DFT results

Task: estimate the r2SCAN meta-GGA result for Na2Np2O7 (P21/c).
Answer: E<sub>form</sub> -2.84 eV atom⁻¹
Experimentally, Na2Np2O7 (phase not stated) has a formation enthalpy of -2894 kJ/mol, or -2.7268 eV/atom (298.15 K).

Q: What does r2SCAN meta-GGA give for orthorhombic Nb<sub>11</sub>Mo (Cmmm)?
A: The E<sub>form</sub> is -0.02 eV atom⁻¹.

Q: What does r2SCAN meta-GGA give for orthorhombic Y<sub>5</sub>P<sub>4</sub>Se (Immm)?
A: The E<sub>form</sub> is -1.97 eV atom⁻¹.

Q: What does r2SCAN meta-GGA give for orthorhombic Y<sub>5</sub>Ir<sub>2</sub>Ag<sub>2</sub> (Cmce)?
A: The E<sub>form</sub> is -0.58 eV atom⁻¹.